We ran r²SCAN on Bi1 O5 Rh2 (space group No. 62) and found that its nearest neighbours (Rh–O) is 1.98 Å and its nearest neighbours (Bi–O) is 2.19 Å.

When As1 Co1 Nb4 (space group No. 124) is calculated with r²SCAN, the nearest neighbours (As–As) is 2.54 Å, the nearest neighbours (Co–Co) is 2.54 Å and the nearest neighbours (Nb–Co) is 2.57 Å.

We ran r²SCAN on O12 P2 S1 Ti2 (space group No. 9) and found that its nearest neighbours (S–O) is 1.46 Å, its nearest neighbours (P–O) is 1.52 Å and its nearest neighbours (Ti–O) is 1.85 Å.

We ran r²SCAN on As1 Bi1 Pd5 (space group No. 123) and found that its nearest neighbours (Pd–As) is 2.50 Å and its nearest neighbours (Pd–Bi) is 2.88 Å.

We ran r²SCAN on La3 Pd4 Zn2 (space group No. 12) and found that its nearest neighbours (Pd–Zn) is 2.61 Å and its nearest neighbours (La–Pd) is 2.89 Å.

When Li3 Na1 Ni1 O6 Te1 (space group No. 5) is calculated with r²SCAN+U, the nearest neighbours (Te–O) is 1.93 Å, the nearest neighbours (Li–O) is 2.02 Å, the nearest neighbours (Ni–O) is 2.09 Å and the nearest neighbours (Na–O) is 2.25 Å.

When Na7O2I3 (space group I4/mmm) is calculated with r²SCAN, the nearest neighbours (Na–O) is 2.26 Å and the nearest neighbours (Na–I) is 3.28 Å.

We ran r²SCAN on La2 Pt1 Zn7 (space group No. 115) and found that its nearest neighbours (Zn–Zn) is 2.47 Å, its nearest neighbours (Pt–Zn) is 2.54 Å and its nearest neighbours (La–Pt) is 3.28 Å.

When Al1 Cr1 Mg14 (space group No. 187) is calculated with r²SCAN, the nearest neighbours (Mg–Mg) is 3.07 Å, the nearest neighbours (Mg–Al) is 3.09 Å and the nearest neighbours (Mg–Cr) is 3.09 Å.

When Mg1 O6 Ta1 V2 (space group No. 1) is calculated with r²SCAN+U, the nearest neighbours (Ta–O) is 1.93 Å, the nearest neighbours (Mg–O) is 1.99 Å and the nearest neighbours (V–O) is 2.01 Å.

When B6 Ta2 Ti3 (space group No. 65) is calculated with r²SCAN, the nearest neighbours (B–B) is 1.75 Å, the nearest neighbours (Ti–B) is 2.33 Å and the nearest neighbours (Ta–B) is 2.37 Å.

We ran r²SCAN+rVV10 on F2 Hg1 I2 Rb2 (space group No. 139) and found that its nearest neighbours (Hg–F) is 2.46 Å, its nearest neighbours (Hg–I) is 2.78 Å and its nearest neighbours (Rb–F) is 2.99 Å.

We ran r²SCAN on Cu1 O6 Pt1 W1 (space group No. 7) and found that its nearest neighbours (W–O) is 1.86 Å, its nearest neighbours (Cu–O) is 1.93 Å and its nearest neighbours (Pt–O) is 1.95 Å.

When Cr1 N4 Na1 Pu2 (space group No. 63) is calculated with r²SCAN, the nearest neighbours (Cr–N) is 1.83 Å, the nearest neighbours (Pu–N) is 2.28 Å and the nearest neighbours (Na–N) is 2.78 Å.

We ran r²SCAN on Ag1 Cu3 Sb4 Sr2 (space group No. 115) and found that its nearest neighbours (Cu–Sb) is 2.56 Å, its nearest neighbours (Ag–Sb) is 2.77 Å and its nearest neighbours (Sr–Sb) is 3.45 Å.

When Br6 Cs1 Pb1 Ru1 (space group No. 5) is calculated with r²SCAN+rVV10, the nearest neighbours (Ru–Br) is 2.48 Å, the nearest neighbours (Pb–Br) is 2.99 Å and the nearest neighbours (Cs–Br) is 3.53 Å.

We ran r²SCAN on Fe4 Ir1 W1 (space group No. 216) and found that its nearest neighbours (Fe–Fe) is 2.35 Å, its nearest neighbours (Fe–Ir) is 2.77 Å and its nearest neighbours (W–Fe) is 2.77 Å.

We ran r²SCAN on Ce1 Li3 S6 U2 (space group No. 12) and found that its nearest neighbours (Li–S) is 2.71 Å, its nearest neighbours (U–S) is 2.80 Å and its nearest neighbours (Ce–S) is 2.86 Å.

We ran r²SCAN on Ga4 Rh5 W1 (space group No. 123) and found that its nearest neighbours (Rh–Ga) is 2.59 Å and its nearest neighbours (W–Rh) is 2.75 Å.

We ran r²SCAN on Y2Pt6GaB (space group R-3m) and found that its nearest neighbours (Pt–B) is 2.09 Å, its nearest neighbours (Pt–Ga) is 2.51 Å and its nearest neighbours (Y–Pt) is 3.01 Å.

We ran r²SCAN on Al3 Au4 Ca2 Zn1 (space group No. 115) and found that its nearest neighbours (Au–Al) is 2.49 Å, its nearest neighbours (Au–Zn) is 2.60 Å and its nearest neighbours (Ca–Au) is 3.35 Å.

We ran r²SCAN on Al1 Au6 Ga2 (space group No. 189) and found that its nearest neighbours (Au–Ga) is 2.55 Å and its nearest neighbours (Au–Al) is 2.64 Å.

We ran r²SCAN on Ge2 La3 Ni4 (space group No. 12) and found that its nearest neighbours (Ni–Ge) is 2.37 Å, its nearest neighbours (Ni–Ni) is 2.37 Å and its nearest neighbours (La–Ni) is 3.11 Å.

When Ac1 Ce2 La1 N4 (space group No. 10) is calculated with r²SCAN, the nearest neighbours (Ce–N) is 2.51 Å, the nearest neighbours (La–N) is 2.68 Å and the nearest neighbours (Ac–N) is 2.72 Å.

When Mg1 O12 S3 Zr1 (space group No. 161) is calculated with r²SCAN, the nearest neighbours (S–O) is 1.44 Å, the nearest neighbours (Mg–O) is 2.04 Å and the nearest neighbours (Zr–O) is 2.06 Å.

We ran r²SCAN on Cu1 P2 Sr1 (space group No. 42) and found that its nearest neighbours (P–P) is 2.19 Å, its nearest neighbours (Cu–P) is 2.35 Å and its nearest neighbours (Sr–P) is 3.08 Å.

We ran r²SCAN on As3 Au1 Ba2 Pt4 (space group No. 115) and found that its nearest neighbours (Pt–As) is 2.49 Å, its nearest neighbours (Pt–Au) is 2.67 Å and its nearest neighbours (Ba–Au) is 3.38 Å.

We ran r²SCAN on Ni5 Zr3 (space group No. 63) and found that its nearest neighbours (Ni–Ni) is 2.36 Å and its nearest neighbours (Zr–Ni) is 2.53 Å.

We ran r²SCAN on Al2 Ni1 V1 (space group No. 123) and found that its nearest neighbours (Ni–Al) is 2.47 Å and its nearest neighbours (V–V) is 2.74 Å.

When CsMn(HSO4)(SO4)·2H2O (space group No. 1) is calculated with r²SCAN+U, the nearest neighbours (H–O) is 0.97 Å, the nearest neighbours (S–O) is 1.45 Å, the nearest neighbours (Mn–O) is 2.12 Å and the nearest neighbours (Cs–O) is 3.08 Å.

When Au6 Pd2 Ta1 (space group No. 12) is calculated with r²SCAN, the nearest neighbours (Ta–Pd) is 2.79 Å, the nearest neighbours (Pd–Au) is 2.81 Å and the nearest neighbours (Au–Au) is 2.82 Å.

When As2 Ge1 O4 (space group No. 14) is calculated with r²SCAN, the nearest neighbours (As–O) is 1.77 Å and the nearest neighbours (Ge–O) is 1.91 Å.